Simulation summary

When the (Ca_Al + Si_Al) complex in sapphire (alumina) (charge +2, spin 1, about C1 symmetry, nucleus: Al with 6 O at 1.80 to 2.15 Å, 5.86 Å from the atom with the most spin) is calculated with HSE06 (remark: the isotropic part lacks core polarization), the smallest-magnitude principal value of the ²⁷Al hyperfine tensor is -11.8 MHz, the intermediate-magnitude principal component of A(²⁷Al) is -12.4 MHz and the largest-magnitude principal value of the ²⁷Al hyperfine tensor is -12.7 MHz.

We ran HSE06 on Fe on Al's site in wurtzite AlN (space group P63mc) (charge -1, spin 2, about Cs symmetry, nucleus: Al with 4 N at 1.84 to 1.91 Å, 3.13 Å from the atom with the most spin, mean of 2 alike) (remark: the isotropic part lacks core polarization) and found that its smallest-magnitude principal value of the ²⁷Al hyperfine tensor is 0.80 MHz, its intermediate-magnitude principal component of A(²⁷Al) is 1.09 MHz and its largest-magnitude principal value of the ²⁷Al hyperfine tensor is 2.73 MHz.